Calculated properties

We ran HSE06+SOC on MoTe₂ (molybdenum(IV) telluride) [#11] and found that its n_i(300 K) is 4.4e+19 per cm³, its n_i(600 K) is 1.2e+20 per cm³ and its n_i(900 K) is 2.1e+20 per cm³.